1. WHfTe2S2 (space group Cm): r²SCAN+rVV10 ΔE$_{f}$ -0.78 eV atom⁻¹
2. CoNiPtSi3 (space group Pm): HSE06 (remark: doubtful: it includes the strain energy of another functional's geometry) ΔE$_{f}$ -0.48 eV atom⁻¹
3. Hf$_{2}$N$_{2}$O (space group C2/m): PBEsol ΔE$_{f}$ -2.34 eV atom⁻¹
4. barium copper silver oxide BaCuAgO$_{2}$ (space group C2/c): r2SCAN ΔE$_{f}$ -1.43 eV atom⁻¹